Within rev-vdW-DF2, CH$_3$N(CH$_3$)CH$_2$CN(CH$_3$)CH$_3$/NiAl(110) with mixed Al/Ni termination is found to have a smallest bond length between N of the adsorbate and Al of the surface of 2.10 angstrom, a smallest bond length between C of the adsorbate and Ni of the surface of 1.97 angstrom, a smallest bond length between C of the adsorbate and Al of the surface of 2.06 angstrom, a longest C–N bond in the adsorbed species of 1.53 angstrom and an adsorbate C–C bond length of 1.53 angstrom.

NH3 adsorbed on fluorinated α-Al2O3(0001), with 5.1 terminal F and 5.1 bridging F per nm² (coverage 0.73 per nm², intact) was studied in r2SCAN+rVV10 (remark: a bond of the surface opens), where its shortest N_ads–Al_surf bond distance equals 1.99 angstrom, its shortest H···F hydrogen-bond distance (adsorbate N-H donor) equals 1.85 angstrom and its largest Δd(N-H) on adsorption equals 0.009 angstrom.